compound & case & theory & remark & quadrupole coupling C_Q of ¹⁷O [MHz] & field-gradient asymmetry η \\
\hline
InGaZnO$_4$ (amorphous, quench rate = 3 K/ps) & O atom (neighbours Ga at 1.89 Å (which has 4 O), Zn at 1.96 Å (4 O), Zn at 2.02 Å (4 O), Ga at 2.09 Å (3 O); 3.23 Å from the defect) at an O vacancy holding one H (charge -1; as H on metal; the missing O was bonded to 2 Ga and 1 Zn; nearest metals Ga at 1.6 Å, Zn at 1.7 Å, Ga at 2.1 Å, Ga at 3.1 Å and Zn at 3.5 Å) & HSE06 on r2SCAN geometries & such values missed their lab check; a learned potential made the glass; it may ionize in a larger cell; metals trap two of the electrons, and in HSE06 such forms are almost never as stable as charge +1; the sign means little, as η is near 1 & -2.87 & 0.96 \\